Compound, Symmetry, System, Functional, Remark, Result
Zn2SnO4, P4122, W on Sn's site, r²SCAN with HSE06 band edges + a polaron self-interaction correction, "spin-orbit coupling matters here, and is left out; less sure for a partly filled d or f shell; the host's gap may be too narrow", transition level above valence band (+2/+1) 2.27 eV; transition level below conduction band (+2/+1) 1.00 eV
polar orthorhombic (Pca21) HfO2 with Ti on 12.5% of the cation sites, -, "(001) film biaxially strained by 0%, one Hf28Ti4O64 SQS, P reversal in 32 f.u., lowest path found, path unconstrained", r²SCAN, not checked against measurements; the path passes a structure below both polar states, switching barrier 35.1 meV per formula unit
wurtzite AlN, "P63mc, No. 186", "complex formed by a N vacancy and a Be substitutional on Al, q = +2, point group Cs", r²SCAN, -, "mean distance from Be to 3 N neighbours (for the defect's Be, 72-site cell, one k-point) 1.704 Å; net spin moment 0 μB"
"a-Si2N2O (1.7 NH2 nm⁻², 3.4 OH nm⁻², 3.4 NH nm⁻²)", -, "etch step (*N)(*O)2SiF + HF(g) → (*N)(*O)SiF2 + *OH (HF breaking the Si-O back bond), at the Si initially bonded to F (1.59 Å), O (1.62 Å), O (1.62 Å) and N (1.70 Å), breaking its 1.62 Å bond, 1.18 nm² cell", RPBE//r²SCAN+rVV10, "r2SCAN+rVV10 missed its lab check on barriers; a higher saddle may lie on the way; its edge-sharing tetrahedra may be unusually reactive; one patch of a glass that a learned potential made; one site of one small amorphous model; the surface is metastable, as it has a lower form", activation barrier (from the adsorbed state) 1.29 eV; transition-state energy (relative to the separated reactants) 0.81 eV; reverse barrier 0.79 eV
reaction of F⁻ and NH4⁺ with GeH(OH)2-GeH3 in water breaking the Ge-Ge bond (cluster model of Ge), -, "extra explicit H2O: 3, etchant: 1 mol/L, preassociated, pathway: direct, no adduct", LC-ωPBE-D3(BJ)/SMD//B3LYP-D4, this method missed its lab check; the change with temperature is unreliable; ωB97M-V's barriers for Ge and SiGe are far above those from measured etch rates, "log10 of the Eyring rate per bond in s⁻¹ (80 °C, 1 mol/L of preassociated etchant) -9.2"
"hydroxylated α-cristobalite SiO2(101) (single silanols, 4.9 OH/nm²)", -, "band of the O-H stretch of weakly hydrogen-bonded OH bonded to Si (the higher in wavenumber of 2 such; 2 modes per cell) at the reacting site before the step O-H* + Hf(NEtMe)4 → O-Hf(NEtMe)3* + HNEtMe, 1.6 nm² per periodic cell", r²SCAN+rVV10, not checked against measurements, "infrared intensity (per cell, field normal to the surface) 8.9 km/mol"
m-HfO2, -, "Ca substitutional on Hf, charge -1, spin 1/2, about C1 symmetry, nucleus: Ca with 7 O at 2.20 to 2.41 Å, part of the defect, 2.28 Å from the atom with the most spin", HSE06, this charge is never the stable one; the isotropic part lacks core polarization, principal ⁴³Ca hyperfine value (smallest in size) 1.51 MHz; principal ⁴³Ca hyperfine value (middle in size) 2.30 MHz; principal ⁴³Ca hyperfine value (largest in size) 2.37 MHz
cubic GaSb, "F-43m, No. 216", "O substituting for Sb at the Ga core of a 90° Shockley partial, Burgers vector 1/6⟨112⟩, line along ⟨110⟩, glide plane (111), core structure: glide set, with the double-period reconstruction, one defect per 17.3 Å of line", r²SCAN, not checked against measurements, "transition level above the bulk valence band (+1/-1, in the bulk) 0.17 eV"
"(Sc_Mg)_2(V_Mg)_1 in rock-salt MgO, 16-f.u. cell", -, "lowest arrangement found, stress-free, space group Fmm2, pseudocubic axes a ≤ b ≤ c", r²SCAN+rVV10, not checked against measurements; includes local shifts around the defects, mean polar displacement of Mg along a 0.007 Å; mean polar displacement of Mg along b 0.007 Å; mean polar displacement of Mg along c 0.000 Å; ionic polarization from formal charges 0.2 μC/cm²
"first intermediate in the aqueous cleavage of the Si-Si bond of Si(OH)F-Si on an edge of a ten-atom cage cut from silicon and capped with H, as on a (100) face (a cluster model of silicon) by HF2⁻ with NH4⁺", -, "3 further explicit waters, etchant at 1 mol/L, its parts already together, associative path; at this point: adduct", B3LYP-D4/C-PCM, -, Si-Si distance (bond to the leaving group) 2.360 Å
P substituting for Cu at the Σ5 (210)[001] symmetric tilt grain boundary in fcc Cu, -, "one P atom per 0.14 nm² of boundary, pulled along its normal at 0 K with the lateral lattice held, 30-site bicrystal 3.6 Å across at its narrowest with boundaries 12 Å apart, strain counted from the clean bicrystal's length, tension positive", PBEsol, -, normal stress (at 12% strain) 14.1 GPa; normal stress (at 15% strain) 12.3 GPa; normal stress (at 18% strain) 14.0 GPa
hexagonal HfB2, "P6/mmm, No. 191", "Ag impurity, chemical-potential range limited by precipitation of the pure elements or by vacancies forming spontaneously, without other compounds as competing phases", PBEsol on r²SCAN geometries, not checked against measurements; may not be converged with the cell's size; this route is in doubt, "equilibrium activation energy of diffusion as an interstitial, from its most stable site (Hf-rich) 10.20 eV; equilibrium activation energy of diffusion as an interstitial, from its most stable site (B-rich) 11.67 eV"
theta-Al2O3, -, "complex formed by a F substitutional on O and a F substitutional on O, charge -1, spin 1/2, on the O site with 3 Al at a mean 1.83 Å and the O site with 3 Al at a mean 1.79 Å, about C1 symmetry, nucleus: F with 3 Al at 1.96 to 2.02 Å and 1 F at 2.14 Å, part of the defect, 1.98 Å from the atom with the most spin", DD-PBE0 on HSE06 geometries, -, isotropic ¹⁹F hyperfine coupling a 170 MHz; axial ¹⁹F hyperfine coupling b (A∥ = a + 2b) 23.0 MHz; net spin on the atom (in its Voronoi cell) 0.027 electrons
tetragonal ZrSiO4, "I41/amd, No. 141", "interstitial Ge (Ge_i) diffusion, path: the lowest for long-range travel along one line, charge +4", PBEsol, depends on the cell's size; a rival form or path lies close; not checked against measurements, migration volume (positive if pressure raises the barrier) -2.6 Å³; slope of the migration barrier with tensile biaxial strain in the (001) plane -1 meV/%; slope of the migration barrier with tensile strain under uniaxial stress along [100] (minimum over orientations) -73 meV/%; slope of the migration barrier with tensile strain under uniaxial stress along [100] (maximum over orientations) 72 meV/%
monoclinic ZrO2, P21/c, "interstitial Co, in the lowest form on its migration path", HSE06, a rival form or path lies close; not checked against measurements, "relaxation volume (charge +3, Fermi level at the valence band top) 8.0 Å³; relaxation volume (charge +3, Fermi level at the conduction band bottom) 6.3 Å³"
bare Pt(111), -, "ordered monolayer of the alcohol C8H18O (R-OH → RO* + ½ H2, R = octyl), 3.75 molecules per nm², 1 per cell", optB88-vdW on rev-vdW-DF2 geometries, not checked against measurements, "reaction energy per molecule (from the uncoated surface and the gas, negative if favourable) -0.57 eV"